Simulation summary

Compound	Space group	System	Functional	Remark	Result
La3Te2S	P-3m1	at a pressure of 6 GPa	r2SCAN	-	basal-plane resistivity due to electron-phonon scattering at 300 K 36.59 μΩ-cm; ρc (phonon-limited, 300 K) 28.89 μΩ-cm; electron-phonon coupling strength λ 0.400; 300 K electron mean free path 5.417 nm
LaPd2Ga	P6_3/mmc	-	r2SCAN	-	basal-plane resistivity due to electron-phonon scattering at 300 K 17.35 μΩ-cm; ρc (phonon-limited, 300 K) 44.64 μΩ-cm; electron-phonon coupling strength λ 0.436; 300 K electron mean free path 6.372 nm
hexagonal Pd2Ge	-	-	r2SCAN	-	basal-plane resistivity due to electron-phonon scattering at 300 K 18.10 μΩ-cm; ρc (phonon-limited, 300 K) 14.03 μΩ-cm; electron-phonon coupling strength λ 0.310; 300 K electron mean free path 10.86 nm
Ta2ZrV2N5	P3m1	in the Ta2NbV2N5 lattice	PBEsol	-	basal-plane resistivity due to electron-phonon scattering at 300 K 18.87 μΩ-cm; ρc (phonon-limited, 300 K) 149.9 μΩ-cm; electron-phonon coupling strength λ 0.238; 300 K electron mean free path 15.94 nm
Zr4AuInN2	P-6m2	-	r2SCAN	-	basal-plane resistivity due to electron-phonon scattering at 300 K 31.93 μΩ-cm; ρc (phonon-limited, 300 K) 91.82 μΩ-cm; electron-phonon coupling strength λ 0.454; 300 K electron mean free path 5.418 nm
Ir2Cu	I4/mmm	-	r2SCAN	-	basal-plane resistivity due to electron-phonon scattering at 300 K 12.37 μΩ-cm; ρc (phonon-limited, 300 K) 10.71 μΩ-cm; electron-phonon coupling strength λ 0.355; 300 K electron mean free path 7.483 nm
Mg4RhNi	I422	-	r2SCAN	-	basal-plane resistivity due to electron-phonon scattering at 300 K 6.409 μΩ-cm; ρc (phonon-limited, 300 K) 14.08 μΩ-cm; electron-phonon coupling strength λ 0.215; 300 K electron mean free path 16.56 nm
WSn	P6/mmm	-	PBEsol	-	basal-plane resistivity due to electron-phonon scattering at 300 K 30.71 μΩ-cm; ρc (phonon-limited, 300 K) 15.15 μΩ-cm; electron-phonon coupling strength λ 0.488; 300 K electron mean free path 5.817 nm
RhIr2Al4	R-3m	in the RhCo2Al4 lattice	r2SCAN	-	basal-plane resistivity due to electron-phonon scattering at 300 K 8.265 μΩ-cm; ρc (phonon-limited, 300 K) 19.58 μΩ-cm; electron-phonon coupling strength λ 0.393; 300 K electron mean free path 12.42 nm
Y3Ir2Pd	P4/mmm	-	PBEsol	doubtful	basal-plane resistivity due to electron-phonon scattering at 300 K 12.86 μΩ-cm; electron-phonon coupling strength λ 0.206
CaLaAg2As2	P-3m1	in the CaLaPd2As2 lattice	PBEsol	-	basal-plane resistivity due to electron-phonon scattering at 300 K 57.10 μΩ-cm; ρc (phonon-limited, 300 K) 131.2 μΩ-cm; electron-phonon coupling strength λ 0.428; 300 K electron mean free path 4.182 nm
Mo5W4	P-3m1	-	r2SCAN	-	basal-plane resistivity due to electron-phonon scattering at 300 K 6.377 μΩ-cm; ρc (phonon-limited, 300 K) 6.097 μΩ-cm; electron-phonon coupling strength λ 0.335; 300 K electron mean free path 14.44 nm
Cu6GaGe	P-6m2	on the lattice of Cu6SnGe	PBEsol	-	basal-plane resistivity due to electron-phonon scattering at 300 K 10.05 μΩ-cm; ρc (phonon-limited, 300 K) 8.104 μΩ-cm; electron-phonon coupling strength λ 0.392; 300 K electron mean free path 9.948 nm
Sc3O	P63/mcm	-	r2SCAN	-	basal-plane resistivity due to electron-phonon scattering at 300 K 62.52 μΩ-cm; ρc (phonon-limited, 300 K) 29.10 μΩ-cm; electron-phonon coupling strength λ 0.299; 300 K electron mean free path 3.904 nm
YRu2GaSi	I4mm	-	r2SCAN	-	basal-plane resistivity due to electron-phonon scattering at 300 K 31.09 μΩ-cm; ρc (phonon-limited, 300 K) 173.9 μΩ-cm; electron-phonon coupling strength λ 0.203; 300 K electron mean free path 8.716 nm
SrRhSi3	I4mm	-	r2SCAN	-	basal-plane resistivity due to electron-phonon scattering at 300 K 31.14 μΩ-cm; ρc (phonon-limited, 300 K) 26.75 μΩ-cm; electron-phonon coupling strength λ 0.542; 300 K electron mean free path 6.552 nm
TaTiN2	P-62m	-	r2SCAN	-	basal-plane resistivity due to electron-phonon scattering at 300 K 27.50 μΩ-cm; ρc (phonon-limited, 300 K) 71.60 μΩ-cm; electron-phonon coupling strength λ 0.579; 300 K electron mean free path 3.254 nm
La2Ni3Si	P-6m2	-	r2SCAN	-	basal-plane resistivity due to electron-phonon scattering at 300 K 31.99 μΩ-cm; ρc (phonon-limited, 300 K) 70.96 μΩ-cm; electron-phonon coupling strength λ 0.258; 300 K electron mean free path 5.844 nm
ReRh3	P63/mmc	-	PBEsol	-	basal-plane resistivity due to electron-phonon scattering at 300 K 26.10 μΩ-cm; ρc (phonon-limited, 300 K) 39.20 μΩ-cm; electron-phonon coupling strength λ 0.434; 300 K electron mean free path 4.044 nm
Ta2Ru	P-3m1	-	r2SCAN	-	basal-plane resistivity due to electron-phonon scattering at 300 K 12.78 μΩ-cm; ρc (phonon-limited, 300 K) 11.00 μΩ-cm; electron-phonon coupling strength λ 0.262; 300 K electron mean free path 15.19 nm
Hf2Zn	I4/mmm	-	PBEsol	-	basal-plane resistivity due to electron-phonon scattering at 300 K 27.56 μΩ-cm; ρc (phonon-limited, 300 K) 47.23 μΩ-cm; electron-phonon coupling strength λ 0.477; 300 K electron mean free path 4.146 nm
HfTa5N6	P-6m2	-	r2SCAN	-	basal-plane resistivity due to electron-phonon scattering at 300 K 27.91 μΩ-cm; ρc (phonon-limited, 300 K) 130.9 μΩ-cm; electron-phonon coupling strength λ 0.215; 300 K electron mean free path 13.94 nm
LaIr2Ga2	I4/mmm	-	r2SCAN	-	basal-plane resistivity due to electron-phonon scattering at 300 K 33.97 μΩ-cm; ρc (phonon-limited, 300 K) 12.25 μΩ-cm; electron-phonon coupling strength λ 0.332; 300 K electron mean free path 7.629 nm
YCuSi	P4/nmm	-	r2SCAN	-	basal-plane resistivity due to electron-phonon scattering at 300 K 29.34 μΩ-cm; ρc (phonon-limited, 300 K) 60.67 μΩ-cm; electron-phonon coupling strength λ 0.243; 300 K electron mean free path 7.338 nm
Ag4CuAl5	P-6m2	-	r2SCAN	-	basal-plane resistivity due to electron-phonon scattering at 300 K 9.443 μΩ-cm; ρc (phonon-limited, 300 K) 9.049 μΩ-cm; electron-phonon coupling strength λ 0.315; 300 K electron mean free path 17.40 nm
SrRh2Ge2	I4/mmm	-	PBEsol	-	basal-plane resistivity due to electron-phonon scattering at 300 K 20.06 μΩ-cm; ρc (phonon-limited, 300 K) 10.07 μΩ-cm; electron-phonon coupling strength λ 0.213; 300 K electron mean free path 14.34 nm
Ti2TaMo2	R-3m	-	r2SCAN	-	basal-plane resistivity due to electron-phonon scattering at 300 K 50.36 μΩ-cm; ρc (phonon-limited, 300 K) 42.02 μΩ-cm; electron-phonon coupling strength λ 0.678; 300 K electron mean free path 2.492 nm
Mo2GeSi3	P4/mmm	-	r2SCAN	-	basal-plane resistivity due to electron-phonon scattering at 300 K 20.55 μΩ-cm; ρc (phonon-limited, 300 K) 14.13 μΩ-cm; electron-phonon coupling strength λ 0.088; 300 K electron mean free path 35.72 nm
MoN	P63/mmc	at 4.5 GPa	PBEsol	-	basal-plane resistivity due to electron-phonon scattering at 300 K 10.41 μΩ-cm; ρc (phonon-limited, 300 K) 40.19 μΩ-cm; electron-phonon coupling strength λ 0.610; 300 K electron mean free path 5.780 nm
Sr2Ca	R-3m	-	r2SCAN	-	basal-plane resistivity due to electron-phonon scattering at 300 K 19.37 μΩ-cm; ρc (phonon-limited, 300 K) 16.35 μΩ-cm; electron-phonon coupling strength λ 0.225; 300 K electron mean free path 12.41 nm
LaScAs	P4/nmm	-	r2SCAN	-	basal-plane resistivity due to electron-phonon scattering at 300 K 48.78 μΩ-cm; ρc (phonon-limited, 300 K) 123.9 μΩ-cm; electron-phonon coupling strength λ 0.403; 300 K electron mean free path 3.106 nm
HfCo2ZnGe2	P-3m1	-	r2SCAN	-	basal-plane resistivity due to electron-phonon scattering at 300 K 47.02 μΩ-cm; ρc (phonon-limited, 300 K) 51.33 μΩ-cm; electron-phonon coupling strength λ 0.644; 300 K electron mean free path 3.030 nm